Task: estimate the GGA-PBEsol result for LuGa4N5 (I4/m).
Answer: C13 132.8 GPa, C33 285.4 GPa, C44 125.4 GPa, ν (Hill average) 0.257, vL (polycrystal) 6.582 km s⁻¹ and vt (polycrystal) 3.766 km s⁻¹

Task: estimate the GGA-PBEsol result for TiPd2Sn (I4/mmm, #139).
Answer: C13 161.3 GPa, C33 195.6 GPa, C44 70.58 GPa, Drude ħω_p (rms average over x, y and z) 2.849 eV, unscreened plasma energy in the basal plane 2.856 eV and unscreened plasma frequency along c 2.835 eV